Calculated properties

monoclinic zirconium oxide in P2$_{1}$/c, N–N defect pair ($\mathrm{N_{O}}$–$\mathrm{N_{O}}$), charge +2, spin 1, on the O site with 3 Zr at a mean 2.09 Å and the O site with 3 Zr at a mean 2.09 Å, about C1 symmetry, nucleus: Zr with 5 O at 2.03 to 2.17 Å and 2 N at 2.23 to 2.38 Å, 2.23 Å from the atom with the most spin / PBEsol on HSE06 geometries (remark: the ground state is unsure; the isotropic part lacks core polarization) / ⁹¹Zr dipolar hyperfine term T (A∥ = a$_{iso}$ + 2T): -4.98 MHz
O-substituted GaP (F-43m, 1.56% O occupancy on the P site, 3.9×10²⁰ cm⁻³), periodically repeated neutral dopants, lattice constants fixed at the undoped r2SCAN values, no SOC / TASK on r²SCAN geometries (remark: not checked against measurements; one dopant per cell can't show mixed charge states) / number of free carriers per dopant atom in the host bands: 0.00
O_i point defect near the interface of a-La$_{2}$O$_{3}$ on a-SiO$_{2}$, depth of 1.8 Å in amorphous La$_{2}$O$_{3}$ from interface 1, 4 La neighbor(s) in charge state +2, 4 La neighbor(s) in charge state -2 / hybrid DFT (HSE06) (remark: one site in one model; the defect moves or rebonds away from this site; this method missed its lab check) / Fermi contact coupling of 17O at the atom carrying the most spin, charge state +1: -77.6 MHz
zircon (ZrSiO$_{4}$), Y–F defect pair ($\mathrm{Y_{Zr}}$–$\mathrm{F_{O}}$), charge +1, spin 1/2, about C1 symmetry, nucleus: O with 1 Si at 1.60 Å, 1 Zr at 2.21 Å and 1 Y at 2.33 Å, 2.53 Å from the atom with the most spin / DD-PBE0 on HSE06 geometries / isotropic ¹⁷O hyperfine constant A$_{iso}$: -3.70 MHz / A$_{dip}$(¹⁷O) (A∥ = A$_{iso}$ + 2A_dip): -9.59 MHz / ¹⁷O C$_{Q}$: -3.38 MHz / spin density integrated over the atom's Voronoi cell: 0.053 electrons